Calculated properties

formula, system, method, remark, "lowest deposition temperature within the ALD window, scanned from 50 to 400 °C [°C]"
"thermal ALD of Mo on Mo(111) from Mo(CH2CHCH2)Cp(CO)2, then H2O", "doses: 10 Pa for 2 s then 100 Pa for 10 s, with 5 s purges", a mean-field microkinetic model on RPBE//rev-vdW-DF2 (worse than guessing on published processes), "this model missed its lab check; the precursor already loosens a ligand as it lands; the model has no sink for the precursor's carbon, so any that stays limits growth; saturation is unsure, as dense layers rebuild the surface", 275
"thermal atomic layer deposition of nickel on Ni(111) from Ni(dmap)2, O₃ and H₂ dosed in that order", "doses: 10 Pa for 2 s then 100 Pa for 10 s then 100 Pa for 10 s, with 5 s purges, dmap: 1-dimethylamino-2-propoxide", a mean-field microkinetic model on r2SCAN+rVV10//rev-vdW-DF2 (worse than guessing on published processes), "this model missed its lab check; the model has no sink for the precursor's carbon, so any that stays limits growth", 125
"thermal ALD of Ru on Ru(10-15) from Ru(cymene)(chd), then O2", "doses: 10 Pa for 2 s then 100 Pa for 10 s, with 5 s purges, chd: 1,3-cyclohexadiene, cymene: p-cymene", a mean-field microkinetic model on rev-vdW-DF2 (worse than guessing on published processes), "this model missed its lab check; every site acts as a step edge in the model; the precursor already loosens a ligand as it lands; the model has no sink for the precursor's carbon, so any that stays limits growth; saturation is unsure, as dense layers rebuild the surface; rests on which adsorbates are assumed to crowd each other; the precursor may go on decomposing, so the real window may end far lower", 350
"thermal ALD of TiSi2 on Si-terminated C54-TiSi2(111) from TiCl4, then SiH4, then H2", "doses: 10 Pa for 2 s then 100 Pa for 10 s then 100 Pa for 10 s, with 5 s purges", a mean-field microkinetic model on optB88-vdW//rev-vdW-DF2 (worse than guessing on published processes), "this model missed its lab check; some by-products' volatility is assumed; saturation is unsure, as dense layers rebuild the surface", 250